[r²SCAN+rVV10] orthorhombic Cs1 Rb1 Sb1 Tl1 in #44: m*_DOS (electrons) = 2.0 m_e, CB effective density of states at room temperature = 7.1e+19 per cm³, energy difference between the first and second conduction bands = 1.51 eV, effective mass of holes = 0.72 m_e, density-of-states mass m_d* for holes = 1.5 m_e, VB effective density of states at room temperature = 4.6e+19 per cm³
[r²SCAN+rVV10] tetragonal Cl10 Mg3 Rb4 in #139: m*_DOS (electrons) = 0.45 m_e, CB effective density of states at room temperature = 7.5e+18 per cm³, energy difference between the first and second conduction bands = 0.29 eV, effective mass of holes = 3.4 m_e, density-of-states mass m_d* for holes = 5.2 m_e, VB effective density of states at room temperature = 2.9e+20 per cm³
[DFT (r2SCAN)] FrZnF3 in Pm-3m: m*_DOS (electrons) = 0.38 m_e, CB effective density of states at room temperature = 5.9e+18 per cm³, energy difference between the first and second conduction bands = 4.82 eV, effective mass of holes = 1.7 m_e, density-of-states mass m_d* for holes = 3.6 m_e, VB effective density of states at room temperature = 1.7e+20 per cm³
[r²SCAN+rVV10] monoclinic Al1 Cl1 I2 in #8: m*_DOS (electrons) = 2.1 m_e, CB effective density of states at room temperature = 7.7e+19 per cm³, energy difference between the first and second conduction bands = 1.19 eV, effective mass of holes = 1.0 m_e, density-of-states mass m_d* for holes = 2.4 m_e, VB effective density of states at room temperature = 9.4e+19 per cm³